Calculated properties

r²SCAN+rVV10//rev-vdW-DF2 predicts that the surface reaction RuOF4(ads) + Al(ads) → RuOF3(ads) + AlF(ads) on Ru(0001) (remark: this method puts whole depositions too far uphill) has a reaction energy with each species adsorbed separately of -2.05 eV.
RPBE//rev-vdW-DF2 gives the reaction MoH(Cp)* → MoH* + (Cp)* on Mo(110) (remark: this method puts whole depositions too far uphill) a reaction energy with each species adsorbed separately of 0.10 eV.